amorphous In-Ga oxide (In:Ga = 1:5), Ga atom (neighbours O at 1.83, 1.83, 1.90 and 1.93 Å; nearest metal Ga at 2.82 Å; 3.17 Å from the defect) at interstitial H (charge +1; as a hydroxyl; nearest metals Ga at 2.5 Å, Ga at 2.5 Å, Ga at 2.7 Å, Ga at 2.8 Å and Ga at 3.1 Å) by LAK on r²SCAN geometries (remark: such values missed their lab check; a learned potential made the glass) → quadrupole coupling C_Q of ⁷¹Ga 22.9 MHz, field-gradient asymmetry η 0.35
the gas-phase ligand exchange InF3 + AlH3 → InHF2 + AlH2F by collision theory for hard spheres 5 Å across (remark: not checked against measurements; no saddle was found, and the real rate may be far lower; the pair may be trapped as a complex) → log10 of an upper bound on the rate constant in cm³ molecule⁻¹ s⁻¹ (100 °C, high-pressure limit) -9.4, log10 of an upper bound on the rate constant in cm³ molecule⁻¹ s⁻¹ (200 °C, high-pressure limit) -9.3, log10 of an upper bound on the rate constant in cm³ molecule⁻¹ s⁻¹ (300 °C, high-pressure limit) -9.3, log10 of an upper bound on the rate constant in cm³ molecule⁻¹ s⁻¹ (400 °C, high-pressure limit) -9.2
single In atom on freestanding 1T-HfS2 monolayer with one S vacancy in the top S layer by HSE06+rVV10 on r²SCAN+rVV10 geometries (remark: not checked against measurements) → barrier to pass through the sheet from where it lands (from above) 3.95 eV, barrier to pass through the sheet from where it lands (from below) 3.35 eV
Ru(0001), with a quarter layer of O in hcp hollows (2×2), reaction Ru(EtCp)2 → C14H17Ru* + H* (by C-H scission, with the H going to the surface's O; Ru(EtCp)2 = bis(ethylcyclopentadienyl)ruthenium), 1.01 nm² cell by r²SCAN+rVV10 (remark: this method missed its lab check on barriers; a higher saddle may lie on the way; crowded by its periodic images; the saddle covers only part of the step) → activation barrier (from the adsorbed state) 0.69 eV
CH3OH + F → CH3O + HF reaction with all species adsorbed on Ir(211) by rev-vdW-DF2 (remark: this method missed its lab check; the saddle is mainly another motion than the bond's breaking) → activation barrier from the separately adsorbed reactants 0.23 eV
gas-phase transition state leading from SiCl3(CH2CH2CH3) + SiF(OSiH3)3 to SiFCl2(CH2CH2CH3) + SiCl(OSiH3)3, singlet path; second reactant: a molecular model of a fluoride; surface modeled: silica by ωB97X-D3(BJ) → Si-Cl distance (breaking bond) 2.62 Å, Si-Cl Mayer bond order (breaking bond) 0.38, Si-F distance (breaking bond) 1.84 Å, Si-F Mayer bond order (breaking bond) 0.54, Si-F distance (forming bond) 1.73 Å, Si-F Mayer bond order (forming bond) 0.71
α-cristobalite SiO2(101) with 4.9 single silanols per nm², band of the skeletal bend at CH bonded to two C and Hf (the lower in wavenumber of 2 such; 2 modes per cell) at the reacting site after the step O-H* + Hf(MeCp)2Me(OMe) → O-Hf(MeCp)2(OMe)* + CH4, 1.6 nm² cell by r²SCAN+rVV10 (remark: the product may have lower forms) → share of the named motion in the band 74 %
β-Si3N4(0001) with 6.0 OH and 6.0 NH per nm², carrying the product of O-H* + MoO2Br2 → O-MoO2Br* + HBr, reaction MoO2Br* + H2 → MoHO2* + HBr, 1.50 nm² surface unit cell, gas-phase pressure of 10 Pa by transition-state theory on HSE06-D3(BJ)//r²SCAN+rVV10 (remark: not checked against measurements; the reference surface relaxed to a lower form; the slab has a lower form) → log10 of the net rate per site in s⁻¹, ignoring competing reactions (150 °C) -13.2, log10 of the net rate per site in s⁻¹, ignoring competing reactions (250 °C) -10.3, log10 of the net rate per site in s⁻¹, ignoring competing reactions (350 °C) -8.3, log10 of the net rate per site in s⁻¹, ignoring competing reactions (450 °C) -6.9
formation of [Sb(C2H4NO2)(OH)2(H2O)] from [Sb(OH)3] and C2H5NO2 in aqueous solution, ligand, in any protonation state: glycinate by DLPNO-CCSD(T)/CBS//B3LYP-D4 plus ωB97M-V/SMD solvation with no outer waters (remark: not checked against measurements, and ωB97M-V/SMD's mean absolute error on binding constants is 8.1 log units) → log10 of the equilibrium constant at 25 °C -4.7
the gas-phase reaction Ru(EtCp)(dmpd) + Si(NH2)4 → Ru(NHSi(NH2)3)(dmpd) + EtCpH, second reactant: a molecular model of an amino group; surface modeled: silicon nitride; EtCpH: 1-ethylcyclopentadiene, dmpd: 2,4-dimethylpentadienyl by r²SCAN-D4//ωB97X-D3(BJ) (remark: not checked against measurements; the saddle lies below the separated products; another of the model's groups binds in the highest saddle, which may lie too low) → activation enthalpy at 298 K (from separated reactants, singlet path) 128.1 kJ/mol
thermal ALD of TiSi2 on Si-terminated C49-TiSi2(021) (axes a < c < b) from Ti(N(CH3)2)4, then SiH3N(CH3)2, doses: 10 Pa for 2 s then 100 Pa for 10 s, with 5 s purges by a mean-field microkinetic model on r²SCAN+rVV10//rev-vdW-DF2 (worse than guessing on published processes) (remark: this model missed its lab check; the model has no sink for the precursor's carbon, so any that stays limits growth; no growth of TiSi2, with solid C favoured; that may be false, as this functional puts deposition too far uphill; not yet steady) → net Si growth per cycle (100 °C) 0.0051 atoms/nm², net Ti growth per cycle (100 °C) 0.00 atoms/nm²
OH-terminated amorphous Al2O3 (7.2 OH nm⁻²), trimethylgallium adsorbed on a full inhibitor layer of aniline (bound by aniline + OH* → C6H6N* + H2O; 4.5 per nm²), less one molecule per cell,, 1.11 nm² surface unit cell, gas-phase pressure of 10 Pa by transition-state theory on rev-vdW-DF2//r²SCAN+rVV10 (remark: not checked against measurements; one patch of a glass that a learned potential made; the slab has a lower form; with estimated vibrations) → log10 of the equilibrium fractional coverage by the intact molecule, ignoring reactions (250 °C) -5.4